DFT results

compound	system	method	remark	result
MoPt2-type VNi$_2$	a is the shortest and c the longest lattice vector	RPBE + Boltzmann transport with electron-phonon scattering	the same calculation in r2SCAN missed its lab check on Hall coefficients for a constant mean free path; so anisotropic that a polycrystal's value can lie far from the mean	low-field ordinary Hall constant at 295 K for a field applied along the a direction (positive if hole-like) 1.54 ×10⁻¹⁰ m³/C; low-field Hall coefficient R$_0$ for H ∥ b at T = 295 K 0.586 ×10⁻¹⁰ m³/C; ordinary Hall coefficient R$_0$ in the low-field limit (T = 295 K, H ∥ c, negative for electrons) 1.72 ×10⁻¹⁰ m³/C; directional mean of the ordinary Hall coefficient for ω$_{cτ}$ ≪ 1 at 295 K (R$_H$ < 0 for electrons) 1.28 ×10⁻¹⁰ m³/C; phonon-limited μ$_H$ at 295 K (from directional averages) 7.7 cm2/V·s
otherwise hydrogen-terminated Si(110) surface	reaction SiH2Cl2(g) → SiHCl2* + H* (dissociative adsorption) at two bonded surface atoms (bare Si and bare Si), periodic surface cell, 1.25 nm²	HSE06-D3(BJ)//r²SCAN+rVV10	r2SCAN+rVV10 missed its lab check on barriers	activation barrier relative to the adsorbed state 0.31 eV; relative energy of the transition state (zero = separated reactants) -0.26 eV; activation energy for the back reaction 2.32 eV; max(E$_j$ − E$_i$) over all states i and later states j of the reaction path 0.31 eV
amorphous In-Ga-Zn oxide (In:Ga:Zn = 2:3:1)	O atom (bonded to 2 Ga and 1 Zn; 3.14 Å from the defect) at an O vacancy holding one H (charge +1; as H on metal; the missing O was bonded to 1 In and 2 Ga; nearest metals Ga at 2.0 Å, In at 2.0 Å, Ga at 2.4 Å, Ga at 3.5 Å and Zn at 3.5 Å)	LAK on r²SCAN geometries	such values missed their lab check; a learned potential made the glass	nuclear quadrupole coupling constant C_Q of ¹⁷O 5.13 MHz
substitutional I at the Ti site 4.0 Å below the Al-terminated Al$_3$Ti(110) surface	I displaced from the lattice site after relaxation	r²SCAN+rVV10 on rescaled rev-vdW-DF2 geometries	the same calculation in rev-vdW-DF2 missed its lab check on pure metals; a host atom moved far off its site	incorporation energy of I in place of Ti (I supplied by gaseous HI minus ½ H$_2$, displaced atom going to crystalline Ti) 3.98 eV
3C-SiC	Ge$_\text{Si}$, charge state 0, defect concentration 1×10²⁰ cm⁻³, T = 300 K, within the RTA	PBEsol (partly with r²SCAN force constants) + T-matrix and Boltzmann transport	the same calculation in r2SCAN missed its lab check; may not be converged in the phonon mesh	phonon frequency at 50% cumulative lattice thermal conductivity 3.1 THz; phonon MFP Λ at κ$_{cum}$/κ$_L$ = 50% 790 nm
M-phase (P21/c) Hf$_{0.5}$Zr$_{0.5}$O$_2$ ($\bar{1}$01) film with 8 layers of metal ions and vacuum on both sides	Hf and Zr ordered in alternating planes, 3 × (O → NH) per face per 35 Å² surface cell	r²SCAN+rVV10	not checked against measurements	layer-averaged bond length for cation layer 1 (layer 1 outermost, both faces averaged) 2.134 Å; layer-averaged bond length for cation layer 2 (layer 1 outermost, both faces averaged) 2.154 Å; layer-averaged bond length for cation layer 3 (layer 1 outermost, both faces averaged) 2.151 Å; layer-averaged bond length for cation layer 4 (layer 1 outermost, both faces averaged) 2.135 Å
thermal ALD of TiSi on Si-terminated TiSi(210) (axes b < c < a) from TiBr4, then SiH3Cl	doses: 10 Pa for 2 s then 100 Pa for 10 s, with 5 s purges	a mean-field microkinetic model on rev-vdW-DF2 (worse than guessing on published processes)	this model missed its lab check; no growth of TiSi; that may be false, as this functional puts deposition too far uphill	net areal density of Si atoms added per cycle at 400 °C 0.00 atoms/nm²; net areal density of Ti atoms added per cycle at 400 °C 0.00 atoms/nm²
bcc Mo(110) / AlNi-terminated Cmmm Ni5Al3(001) junction	stack given from the bottom up, 14/4 in-plane cell matching, maximum strain 2.4%, parallel close-packed rows	PBEsol	the same calculation in r2SCAN missed its lab check; an idealized interface	interfacial work of adhesion, Ni$_5$Al$_3$ overlayer on Mo 4.38 J m-2